First-principles data

amorphous SiO₂ (4.1 OH/nm²), etch step (*O)2SiF(OH) + HF(g) → (*O)SiF2(OH) + *OH (HF breaking the Si-O back bond), 1.45 nm² cell, Si site starting with one 1.59 Å bond to F and 1.59, 1.61 and 1.63 Å bonds to O / rev-vdW-DF2//r²SCAN+rVV10 (remark: r2SCAN+rVV10 missed its lab check on barriers; a higher saddle may lie on the way; one patch of a glass that a learned potential made; one site of one small amorphous model; the reference surface relaxed to a lower form; the surface is metastable, as it has a lower form) / barrier height measured from the adsorbed state 1.09 eV / energy of the TS referenced to the separated reactants 0.41 eV / reverse activation energy 0.69 eV
Si(111) covered by 1 ML H (one per top Si atom), etch step (*Si)SiHF2 → *SiH + SiF2(g) (SiF2 leaving), A = 1.15 nm² per surface cell / rev-vdW-DF2//r²SCAN+rVV10 (remark: r2SCAN+rVV10 missed its lab check on barriers) / ΔE‡ 2.13 eV / reverse barrier from the adsorbed products 0.85 eV
clean silicon (001) surface with a 2×1 reconstruction, reaction N (adatom) + Si (top layer) → N (top layer) + Si (adatom) (an adatom's exchange into the top layer), lateral cell area of 2.36 nm² / RPBE//r²SCAN+rVV10 (remark: not checked against measurements; a bare dimer is flat rather than buckled in some state; its electronic state is in doubt) / forward reaction barrier, E_a,fwd 0.93 eV / reverse activation energy 0.35 eV
W(110) (clean surface), reaction OctSH → C8H17S* + H* (by C-H scission; OctSH = 1-octanethiol), slab cell with a surface area of 1.48 nm² / r²SCAN+rVV10 (remark: this method missed its lab check on barriers; crowded by its periodic images) / barrier height measured from the adsorbed state 0.83 eV / transition-state energy referenced to the reactants at infinite separation -1.77 eV
TiN(111) surface with 1 ML of NH at the lattice positions of the next N layer, reaction N-H* + SiMe3(NMe2) → N-SiMe3* + HNMe2 (SiMe3(NMe2) = (dimethylamino)trimethylsilane), slab cell with a surface area of 0.93 nm² / RPBE//r²SCAN+rVV10 (remark: r2SCAN+rVV10 missed its lab check on barriers) / barrier height measured from the adsorbed state 3.26 eV / transition-state energy referenced to the reactants at infinite separation 3.63 eV
amorphous Al2O3 with 7.2 OH per nm², reaction O-H* + AlMe2(OiPr) → O-AlMe(OiPr)* + CH4 (AlMe2(OiPr) = isopropoxodimethylaluminium), 1.11 nm² cell / HSE06-D3(BJ)//r²SCAN+rVV10 (remark: r2SCAN+rVV10 missed its lab check on barriers; includes a surface proton's move; one patch of a glass that a learned potential made; the slab has a lower form) / barrier height measured from the adsorbed state 0.78 eV
Ru(0001) (clean surface), reaction NiCp2 → C10H9Ni* + H* (by C-H scission; NiCp2 = bis(cyclopentadienyl)nickel), slab cell with a surface area of 1.01 nm² / RPBE//r²SCAN+rVV10 (remark: r2SCAN+rVV10 missed its lab check on barriers; crowded by its periodic images; the adsorbed molecule has a nearly broken bond) / barrier height measured from the adsorbed state 0.39 eV
amorphous TiO2 with 4.1 OH per nm², carrying the product of O-H* + Ru(tmm)(CO)3 → O-Ru(CO)3(tmm·H)*, reaction Ru(CO)3(tmm·H)* + H2 → RuH(CO)3(tmm·H)* + H* (with that H on an atom that held the fragment, and then RuC7H8O3 leaves to the gas), 1.46 nm² cell / HSE06-D3(BJ)//r²SCAN+rVV10 (remark: not checked against measurements; a lower path may exist; one patch of a glass that a learned potential made) / barrier height measured from the adsorbed state 1.19 eV / transition-state energy referenced to the reactants at infinite separation 1.09 eV
otherwise hydrogen-covered germanium (001)-(2×1) surface, reaction PH3(g) → PH2* + H* (dissociative adsorption) at the two atoms of one dimer (bare Ge and bare Ge), lateral cell area of 2.56 nm² / r²SCAN+rVV10 (remark: this method missed its lab check on barriers) / ΔE‡ (from the adsorbed state) 0.76 eV / apparent barrier referenced to separated reactants -0.20 eV / reverse activation energy 1.53 eV
OH/H-terminated Si₀.₅Ge₀.₅(100) (OH on Si and H on Ge in each dimer, alternating sides of the row), etch step (*Ge)(*GeH)(*Si)Si(OH) + HF(g) + HF(g) → (*Ge)(*GeH)SiF(OH) + *SiH + HF(g) (HF breaking the Si-Si back bond, with a second HF as the proton's relay), silicon atom with starting bonds of 1.66 Å to oxygen, 2.36 Å to silicon and 2.40 and 2.47 Å to germanium, losing the 2.36 Å bond, 1.22 nm² simulation cell / rev-vdW-DF2//r²SCAN+rVV10 (remark: r2SCAN+rVV10 missed its lab check on barriers; one random arrangement of the alloy) / barrier height ΔE‡ above the adsorbed pre-reaction complex 1.43 eV / ΔE‡ measured from the separated reactants 0.05 eV / reverse barrier from the adsorbed products 1.31 eV
H-passivated Si(001)-(2×1) with +3.0% biaxial in-plane strain, reaction C (second layer) + Si (top layer) → C (top layer) + Si (second layer) (direct exchange between the top two layers; the two bonded atoms swap places directly, with no adatom or vacancy to help), lateral cell area of 2.51 nm² / rev-vdW-DF2//r²SCAN+rVV10 (remark: not checked against measurements; a spin crossing wasn't calculated; a structure isn't fully relaxed; its electronic state is in doubt) / forward reaction barrier, E_a,fwd 2.61 eV / reverse activation energy 3.20 eV
β-Si3N4(0001) with 6.0 NH2 and 6.0 NH per nm², etch step (*N)2SiF2 + MeOH(g) → (*N)SiF2(OCH3) + *NH (MeOH breaking the Si-N back bond; once the site has reacted with 1 HF; the site also has a dative bond to *NH2), 1.50 nm² cell / rev-vdW-DF2//r²SCAN+rVV10 (remark: r2SCAN+rVV10 missed its lab check on barriers) / barrier height ΔE‡ above the adsorbed pre-reaction complex 1.88 eV / ΔE‡ measured from the separated reactants 1.31 eV